With SevenNet-l3i5 (machine-learned potential), we obtain for MoTi [No. 65] (-2.4% strain applied along the [010] axis) a volume of 16.0 A^3/atom.
Calculations on CoCu3 [No. 47] with EAM (force field) yield a volume of 11.7 A^3/atom.
With PBEsol, we obtain for Ba2HfZrO6 [P4/mmm] (-0.5% uniaxial strain along [110]) an average transverse strain of 0.131 %.
Calculations on Fe6Co [C2/m] (-0.5% uniaxial strain along [001]) with MEAM (force field) yield a volume of 11.6 A^3/atom.
With rigid-ion Morse (force field), we obtain for GeMg2O6Si [No. 146] an elastic constant C44 of 63.84 GPa, a Voigt-Reuss-Hill Poisson ratio ν_VRH of 0.302, an aggregate compressional wave velocity VP of 8.564 km/s, a polycrystalline shear wave velocity of 4.559 km/s and a θD from elastic constants of 714.1 K.
Calculations on PbSrNF [R3m] (on the lattice of BaSrNF) with MS2 yield a calculated minimum direct band gap of 1.065 eV.
With PBEsol, we obtain for Sn3Ge3N8 [Pm] (+2.25% biaxial strain in the (001) plane) a maximum first-shell Sn–neighbour separation r_max of 2.073 Å and an ε⊥ (normal to the (001) plane) of -1.812 %.
With PET-OMat-S+D3(BJ) (machine-learned potential), we obtain for Ga6Se5S [Cm] a volume of 24.0 A^3/atom.
With PET-OMat-S (machine-learned potential), we obtain for CaGeMgSe3 [No. 174] a bulk modulus of 41 GPa.
With Stillinger-Weber (force field), we obtain for Cd2S3Zn [No. 119] a volume of 23.0 A^3/atom.
Calculations on wurtzite AsGa (-2.4% strain applied along the [1-100] axis) with HSE06@PBE yield a calculated energy band gap of 1.05 eV. In the lab, unstrained AsGa (phase not stated) shows a band gap of 1.4 eV (n+ layer, rounded value).
Calculations on CoNi3V8 [No. 221] with SevenNet-l3i5 (machine-learned potential) yield a lowest zone-center optical phonon frequency (negative if imaginary) of -98.02 cm-1.
Calculations on Al2LiRh [No. 225] (constrained to the LiRhGa2 lattice) with MS2 yield a DOS near EF (about ±0.2 eV) of 0.369 states/eV per atom and an average band velocity magnitude at EF of 8.245 10⁵ m/s.
With PBEsol, we obtain for Cl3F3Sc2 [No. 187] (constrained to the Lu2F3Cl3 lattice) (remark: doubtful) a hole effective mass (harmonic mean over directions) of 2.219 m₀.
Calculations on Si2CGe [Pmn21] (-1.5% biaxial strain in the (001) plane) with GFN1-xTB (tight binding) yield a DOS near EF (about ±0.2 eV) of 0.074 states/eV per atom, a strain-induced change in total energy of 4.298 meV/atom and a mean in-plane stress σ∥ (positive = tensile) of -2.847 GPa.
Calculations on As4MgSi2Zn [No. 82] (-3.6% strain applied along the [110] axis) with PBEsol (remark: doubtful) yield an electron effective mass m* of 0.18 m₀.